Crystal, System, Functional, Remark, Electron energy at the peak of the ionization cross section [eV]
gaseous GaMe2, name: dimethylgallium, binary-encounter-Bethe (BEB) theory on G0W0 levels//ωB97X-D3(BJ), not checked against measurements, 70
gaseous SiH3(SH), name: (sulfanyl)silane, binary-encounter-Bethe (BEB) theory on G0W0 levels//ωB97X-D3(BJ), not checked against measurements, 60